1. TaV3Se10 (space group Pm): rev-vdW-DF2 formation energy -0.3 eV per atom
2. ordered Ta0.5Nb0.5Rh3Co3Al (space group Imm2, no. 44): r²SCAN+rVV10 formation energy -0.2 eV per atom
3. WCrB (space group Immm, no. 71): HSE (remark: doubtful: it includes the strain energy of another functional's geometry) formation energy 0.0 eV per atom
4. K2FeRuO6 (space group R3m): HSE (remark: doubtful: it includes the strain energy of another functional's geometry) formation energy -1.2 eV per atom